DFT results

Zn2SnO4 in P4122, (110) surface; r²SCAN+rVV10; γ_surf 1.42 J m-2
Hg3BeTe4(110) surface in I-42m; r²SCAN+rVV10; γ_surf 0.32 J m-2
MnPd12Bi3(110) surface in Im-3m; r²SCAN; γ_surf 1.20 J m-2
spinel ZnFe2O4(100) surface in Fd-3m; r²SCAN+U (remark: may be polar); γ_surf 1.53 J m-2